Compound, Space group, System, Method, Surface energy γ [J m-2]
SrPbS2, R-3m, (10-14) surface, r2SCAN, 0.3
Cs8Cu16V7MoSe32 (1-11) surface, No. 1, -, r2SCAN+rVV10, 0.2
ScHf2Sn intermetallic, No. 63, (010) face, r2SCAN, 0.8
δ-AuSn (10-11) surface, -, -, r2SCAN, 0.7
zirconium titanium nitride ZrTiN, No. 59, (010) face, r2SCAN, 1.8
CaSb2Se2F4 (107) surface, No. 139, -, r2SCAN, 0.2
barium mercury oxide BaHgO2, No. 166, (01-12) face, r2SCAN, 0.3
TaXe8I7F56, I4, (001) surface, r2SCAN+rVV10, 0.1
barium copper scandium oxide Ba4Cu2Sc2O9, No. 47, (010) face, r2SCAN, 0.9
Zr2CoNi intermetallic, No. 225, (110) face, r2SCAN, 1.7
MgPt5Si, P4/mmm, (111) surface, r2SCAN, 1.8
K2ZnSiTe4 (110) surface, No. 121, -, r2SCAN, 0.2